Computed values

According to r2SCAN on HSE06 geometries, Be on Al's site in wurtzite AlN (P63mc) (charge 0, spin 1/2, about C3v symmetry, nucleus: N with 1 Be at 1.72 Å and 3 Al at 1.89 to 1.91 Å, 3.23 Å from the atom with the most spin, mean of 3 alike) (remark: in a test radical the isotropic part was over 25% off the all-electron value) has a ¹⁴N Fermi contact hyperfine constant of 2.93 MHz and a ¹⁴N dipolar HFCC A_dip (A∥ = A_iso + 2A_dip) of 1.68 MHz.
At the DD-PBE0 on HSE06 geometries level, Re replacing Ga in hexagonal gallium nitride (charge +3, spin 1/2, about Cs symmetry, nucleus: N with 1 Re at 1.88 Å and 3 Ga at 2.08 to 2.09 Å, 1.88 Å from the atom with the most spin) shows a ¹⁴N Fermi contact hyperfine constant of -0.98 MHz, a ¹⁴N dipolar HFCC A_dip (A∥ = A_iso + 2A_dip) of 4.05 MHz, a ¹⁴N nuclear quadrupole coupling constant of -0.76 MHz and a net spin within the atom's Voronoi cell of 0.066 electrons.